r2SCAN with HSE06 band edges gives RhTe on β-Ga2O3(100) (remark: this method failed its lab check) an electron barrier height of 1.11 eV and a hole barrier height of 3.08 eV. r2SCAN+rVV10 with HSE06 band edges predicts that TiO(20-1) (C2/m) on a MgSiAs2(001) (I-42d) substrate (remark: this method failed a lab check: a barrier's change between two metals on one substrate) has an electron barrier height of 1.06 eV and a hole barrier height of 0.70 eV.